First-principles data

r2SCAN+rVV10 predicts that Ag2PuBr6 [P21/c] has a plutonium site moment of 4.10 Bohr magnetons.
r2SCAN gives Ti4Ir2Pt3 [C2/m] an iridium site moment of -0.03 Bohr magnetons.
r2SCAN+rVV10 predicts that Rb4La3CeS8 [R-3m] has a cerium site moment of 1.00 Bohr magnetons.
r2SCAN predicts that HfNi12Zn3 [P4/mmm] has a hafnium site moment of -0.06 Bohr magnetons.
r2SCAN predicts that V8Mn2Co [C2/m] has a manganese site moment of 0.18 Bohr magnetons and a cobalt site moment of 1.13 Bohr magnetons.
r2SCAN gives Ba4InPu3O12 [Im-3m] a plutonium site moment of 3.28 Bohr magnetons.
r2SCAN gives MnPd5In4 [P4/mmm] a manganese site moment of 4.18 Bohr magnetons.
r2SCAN predicts that Fe2CoRhN [P4/mmm] has an iron site moment of 2.81 Bohr magnetons, a cobalt site moment of 1.58 Bohr magnetons, a rhodium site moment of 1.01 Bohr magnetons and a nitrogen site moment of 0.06 Bohr magnetons.
r2SCAN gives TiNbCu [P21/m] a titanium site moment of 0.41 Bohr magnetons and a niobium site moment of -0.07 Bohr magnetons.
r2SCAN gives Li2MnSbSe4 [P2/m] a manganese site moment of 4.22 Bohr magnetons.
r2SCAN predicts that Sc12Co6Sn [Im-3] has a scandium site moment of -0.13 Bohr magnetons and a cobalt site moment of 0.70 Bohr magnetons.
r2SCAN gives AuCr2S4 [Fd-3m] a gold site moment of -0.14 Bohr magnetons, a chromium site moment of 2.71 Bohr magnetons and a sulfur site moment of -0.15 Bohr magnetons.